Simulation summary

| Compound | Space group | System | Functional | Remark | Result |
|---|---|---|---|---|---|
| rhombohedral LaAlO3 | R-3c | interstitial Li | DD-RSH-CAM | this charge state isn't settled | distance from the Li atom to its nearest neighbour, O (charge +1) 1.86 Å; distance from the Li atom to its nearest neighbour, O (charge 0) 1.87 Å |
| hexagonal La₂O₃ | P3̄m1 | Li atom occupying a La lattice site | HSE06 | this charge state isn't settled | distance from the Li atom to its nearest neighbour, O (charge +2) 1.95 Å; displacement of the Li atom from the lattice site (charge +2) 0.72 Å; distance from the Li atom to its nearest neighbour, O (charge +1) 1.97 Å; displacement of the Li atom from the lattice site (charge +1) 0.72 Å; distance from the Li atom to its nearest neighbour, O (charge 0) 1.99 Å; displacement of the Li atom from the lattice site (charge 0) 0.59 Å |